formula  symmetry  system  method  remark  result
hydroxyl-covered (0001) face of alpha-Al2O3 bearing 15.3 bridged OH groups per square nanometre  -  Hf atom (in Cl2HHfO; bonded to O and 2 Cl, and to 3 O of the surface) of the adsorbed product of the step O-HfCl3* + H2O → O-HfCl2(OH)* + HCl (earlier: HfCl4 binds at O-H and loses Cl as HCl), surface coverage 0.73 nm⁻²  r2SCAN ΔSCF on r2SCAN+rVV10 geometries  its lab check passed, but had no case like this; its calibration, in a metal, may not carry over; the product may have lower forms; less sure for a transition metal in a compound  Hf 4f7/2 core-electron binding energy (CEBE) from the adsorbate-free substrate's vacuum level on a scale anchored to one measured line 20.90 eV
porous organosilicate glass (SiCOH) with a CH3:Si ratio of 2:3 (Si27C18O45H54 model)  -  one Kr atom  transition-state theory on r2SCAN on r2SCAN+rVV10 geometries  not checked against measurements; the glass is a bond-switching model; uncertain by an order of magnitude or more; a real film may be far more permeable; in some cells what the saddle joins is unconfirmed, or a lower path may be missing, or the top is approximate, as no saddle converged  lg P at 25 °C (permeability P in mol/(m·s·Pa), dilute permeant, median over 5 cells) -14.7; lg P at 200 °C (permeability P in mol/(m·s·Pa), dilute permeant, median over 5 cells) -14.2; lg P at 400 °C (permeability P in mol/(m·s·Pa), dilute permeant, median over 5 cells) -13.9
Ta in place of one Si atom 1.9 Å below the Si-terminated PtSi(011) surface  -  axes b < a < c  rev-vdW-DF2  -  vertical position of Ta above the clean surface's outermost atoms -1.96 Å; Ta displacement from the ideal lattice site 0.24 Å; r(Ta–nearest Pt) 2.54 Å; r(Ta–nearest Si) 2.84 Å; net charge on tantalum (Bader partitioning) 1.53 e; largest host-lattice atomic displacement u_max 0.40 Å
intermediate of the gas-phase reaction Zr(N(CH3)2)4 + cyclo[OSiH2OSiH2] → Zr(OSiH2OSiH2N(CH3)2)(N(CH3)2)3  -  singlet, with both the old and the new bonds; second reactant: a molecular model of a siloxane ring of two Si; surface modeled: silica  ωB97X-D3(BJ)  -  Zr–N distance (bond broken in the reaction) 2.27 Å; Zr-N Mayer bond order (bond broken by the reaction) 0.46; Si–O distance (bond broken in the reaction) 1.79 Å; Si-O Mayer bond order (bond broken by the reaction) 0.73; Zr-O bond distance (bond that forms during the reaction) 2.25 Å; Zr-O Mayer bond order (bond formed by the reaction) 0.29
interfacial Ni in the Mo(110)/Ti-TiN(111) coincidence interface (Ti-terminated TiN)  -  0.98 nm² of interface per solute atom, surface cell ratio 14:13, relative rotation 0.8°, residual TiN strain 0.2% / -2.7%  PBEsol  the same calculation in r2SCAN missed its lab check; an idealized interface, with no sites tried inside the TiN  change in ideal work of separation per segregant atom, Rice-Wang thermodynamic model, segregant on the Mo fracture surface (negative if embrittling) -0.38 eV
gaseous AsHBr  -  name: bromohydridoarsenic  binary-encounter-Bethe (BEB) theory on Hartree-Fock orbitals with an ωB97M-V threshold  not checked against measurements  peak electron-impact TICS 8.50 Å²; incident electron energy at maximum ionization cross section 58 eV
O vacancy near the interface in Hf0.5Zr0.5O2/SiO2/Si(001)  -  0.1 Å into the amorphous SiO2 from interface 3, the second interface of SiO2 with Hf0.5Zr0.5O2, at a site bonded to 2 Hf + 1 Zr  HSE06  one site in one model; this method missed its lab check  isotropic HFCC (177Hf) of the atom with the largest spin population, charge state +1 470.0 MHz
bare Ru(0001) surface versus a methylated amorphous SiO2 surface used to model SiOCH, with 2.8 Si-CH3 and 1.4 OH per nm²  -  initial uptake of bis(ethylcyclopentadienyl)ruthenium after the inhibitor 1,2-ethanedithiol (100 Pa; a full layer wherever it stays), under 10 Pa of precursor  transition-state theory on optB88-vdW//r2SCAN+rVV10 (no better than guessing on published processes)  r2SCAN+rVV10 missed its lab check on sticking probabilities; first steps on ideal surfaces, not a film's selectivity; one patch of a glass that a learned potential made; the limits are for a further step that takes 1 s or no time; the slab may have a lower form; this approach missed its lab check on selectivity; uptake on Ru(0001) is rough; uptake on SiOCH may be too high  minimum log10 ratio of the uptake rate on Ru(0001) to that on SiOCH at 150 °C 7.6; orders of magnitude by which uptake on Ru(0001) is faster than on SiOCH at 150 °C, upper limit 11.3
gas-phase dissociative electron attachment e⁻ + AsH2(OEt) → AsH2 + OEt⁻  -  -  r2SCAN-D4//ωB97X-D3(BJ)  not checked against measurements  thermodynamic threshold (T = 0 K) 1.09 eV
β-Ga2O3  C2/m  Mn on Ga's site, on the 4i site with 6 O neighbours at a mean 2.00 Å  DD-RSH-CAM  this charge state isn't settled  nearest-neighbour distance d_NN of Mn (neighbour: O), charge +4 1.85 Å; off-centre displacement of the Mn atom at charge +4 0.06 Å; nearest-neighbour distance d_NN of Mn (neighbour: O), charge +2 1.87 Å; off-centre displacement of the Mn atom at charge +2 0.05 Å; nearest-neighbour distance d_NN of Mn (neighbour: O), charge +1 1.87 Å; off-centre displacement of the Mn atom at charge +1 0.05 Å
gaseous RhCp(SMe2)  -  name: (cyclopentadienyl)(dimethyl sulfide)rhodium  r2SCAN-D4//ωB97X-D3(BJ)  not checked against measurements; a ground state's spin is unsure  first vertical ionization energy 6.01 eV; adiabatic IE 5.78 eV; vertical electron affinity EA_v 0.33 eV; adiabatic electron affinity (AEA) 0.79 eV
ordered Hf0.5Zr0.5O2  Pc, no. 7  vacancy-aluminum pair (V_O–Al_Hf), polar orthorhombic phase, Hf and Zr in alternate (001) planes, charge +2, spin 1/2, on the O site with 2 Hf and 2 Zr at a mean 2.19 Å, about C1 symmetry, nucleus: Al with 6 O at 1.91 to 1.96 Å, part of the defect, 1.94 Å from the atom with the most spin  DD-PBE0 on HSE06 geometries  the isotropic part lacks core polarization  ²⁷Al Fermi contact coupling A_iso -25.9 MHz; axial hyperfine coupling constant b of ²⁷Al with A∥ = a + 2b 0.96 MHz